Calculated properties

An O atom (bonded to 3 Ga; 2.88 Å from the defect) at an O vacancy holding two H (charge 0; as two H on metals; the missing O was bonded to 2 Ga and 1 Zn; nearest metals Ga at 1.7 Å, Zn at 1.8 Å, Ga at 2.1 Å, Ga at 3.0 Å and Ga at 3.3 Å) in a-Ga-Zn-O (cation ratio Ga:Zn = 2:1) was studied in r2SCAN meta-GGA (remark: such values missed their lab check; a learned potential made the glass), where its oxygen-17 quadrupolar coupling C_Q equals 4.22 MHz and its electric field gradient asymmetry parameter equals 0.21.